Calculated properties

[a mean-field microkinetic model on optB88-vdW//rev-vdW-DF2 (worse than guessing on published processes)] three-pulse thermal ALD process for TaSi2 with TaI5 first, Si2Cl6 second and H2 third on Si-terminated TaSi2(10-12), doses: 10 Pa for 2 s then 100 Pa for 10 s then 100 Pa for 10 s, with 5 s purges (remark: this model missed its lab check; growth from the precursor alone may be false; no growth of TaSi2; that may be false, as this functional puts deposition too far uphill; not yet steady; the outcome rests on a by-product's vapour pressure, which is very unsure): net Si growth per cycle (200 °C) = -0.070 atoms/nm², net Ta growth per cycle (200 °C) = 0.0069 atoms/nm²
[a mean-field microkinetic model on r2SCAN+rVV10//rev-vdW-DF2 (worse than guessing on published processes)] thermal TiSi2 ALD (first pulse: TiF4, second pulse: SiH4, substrate: Si-terminated TiSi2(111), Strukturbericht C54), doses: 10 Pa for 2 s then 100 Pa for 10 s, with 5 s purges (remark: this model missed its lab check; some by-products' volatility is assumed; saturation is unsure, as dense layers rebuild the surface; no growth of TiSi2; that may be false, as this functional puts deposition too far uphill): net Si growth per cycle (200 °C) = 0.0087 atoms/nm², net Ti growth per cycle (200 °C) = 0.00 atoms/nm²
[a mean-field microkinetic model on optB88-vdW//rev-vdW-DF2 (worse than guessing on published processes)] thermal ALD of WSi2 on the Si-terminated (112) face of WSi2 in its tetragonal structure (WF6 pulse then SiH3N(CH3)2 pulse), doses: 10 Pa for 2 s then 100 Pa for 10 s, with 5 s purges (remark: this model missed its lab check; some by-products' volatility is assumed; saturation is unsure, as dense layers rebuild the surface; self-limited growth, with solid Si3N4 favoured): net Si growth per cycle (300 °C) = 25 atoms/nm², net W growth per cycle (300 °C) = 12 atoms/nm²